First-principles data

- AgZn$_5$Al$_6$ (space group Cmmm): r2SCAN meta-GGA ε″ (interband, 0.5 eV) 155, ε″ (interband, 0.75 eV) 47, ε″ (interband, 1 eV) 23, ε″ (interband, 1.25 eV) 13, ε″ (interband, 1.5 eV) 10, ε″ (interband, 2 eV) 20
- Pt$_2$Ge$_3$ (space group Pnma): r2SCAN meta-GGA E$_{form}$ -0.41 eV atom⁻¹
- CaIr$_4$P$_3$ (space group P4/mmm): r2SCAN meta-GGA first-neighbor distance r(Ir–P) 2.33 Å, first-neighbor distance r(Ca–P) 3.07 Å
- Co$_3$CuN (space group Pm$\bar{3}$m): r2SCAN meta-GGA N_3d(E$_F$) of Co in states/(eV·Co atom) 0.47, N_3d(E$_F$) of Cu in states/(eV·Cu atom) 0.067, N_2p(E$_F$) of N in states/(eV·N atom) 0.079
- CsHg$_2$F$_5$ (space group Immm): r2SCAN meta-GGA m$_h$* (∥ c) 1.9 m₀, effective mass of holes in the b direction 8.2 m₀, m$_h$* (∥ a) 9.5 m₀
- Zr$_3$Pd$_2$Ga$_4$ (space group C2/m): r2SCAN meta-GGA average QTAIM charge of Zr 1.38 e, average QTAIM charge of Pd -1.22 e, average QTAIM charge of Ga -0.42 e
- Hf3Co2Rh (space group P4/mmm): r2SCAN meta-GGA E$_{form}$ -0.57 eV atom⁻¹
- Ti$_2$Pd$_2$Cu$_2$GaAl (space group P$\bar{4}$m2): r2SCAN meta-GGA 3d orbital population per Ti atom (occupied states) 2.9, occupied Ti 3d band center relative to the Fermi level -2.09 eV, 4d orbital population per Pd atom (occupied states) 9.2, occupied Pd 4d band center relative to the Fermi level -4.05 eV, 3d orbital population per Cu atom (occupied states) 9.7, occupied Cu 3d band center relative to the Fermi level -3.40 eV
- Y6FeSi2S14 (space group P3): r2SCAN meta-GGA largest spin magnetic moment in an atom-centered sphere 3.41 μ_B
- Ca$_6$FeN$_5$ (space group P6$_3$/mcm): r2SCAN meta-GGA C$_{11}$ 148 GPa, C$_{12}$ 65.9 GPa, C$_{13}$ 37.6 GPa, C$_{33}$ 167 GPa, C$_{44}$ 26.9 GPa
- La2SnTe (space group R-3m): r2SCAN+rVV10 N_5d(E$_F$) of La in states/(eV·La atom) 0.15, N_4f(E$_F$) of La in states/(eV·La atom) 0.035, N_5s(E$_F$) of Sn in states/(eV·Sn atom) 0.00, N_5p(E$_F$) of Sn in states/(eV·Sn atom) 0.23, N_5s(E$_F$) of Te in states/(eV·Te atom) 0.001, N_5p(E$_F$) of Te in states/(eV·Te atom) 0.051
- V$_3$Rh$_4$Ga (space group P2$_1$): r2SCAN meta-GGA E$_{form}$ -0.50 eV atom⁻¹
- Mn$_3$Pd$_{12}$Si (space group P4/mmm): r2SCAN meta-GGA average volume per atom 14.7 Å³ per atom
- Ni2Rh2Zn3 (space group C2/m): r2SCAN meta-GGA N_3d(E$_F$) of Ni in states/(eV·Ni atom) 0.97, N_4d(E$_F$) of Rh in states/(eV·Rh atom) 0.84, N_3d(E$_F$) of Zn in states/(eV·Zn atom) 0.016
- Cu$_2$ZnAlSe$_4$ (space group I$\bar{4}$2m): r2SCAN meta-GGA N_3d(E$_F$) of Cu in states/(eV·Cu atom) 1.03, N_3d(E$_F$) of Zn in states/(eV·Zn atom) 0.027, N_3p(E$_F$) of Al in states/(eV·Al atom) 0.040, N_4p(E$_F$) of Se in states/(eV·Se atom) 0.75
- L21 Ru$_2$VGe: r2SCAN meta-GGA real relative permittivity (n² − k²) at 633 nm 32, imaginary relative permittivity (2nk) at 633 nm 24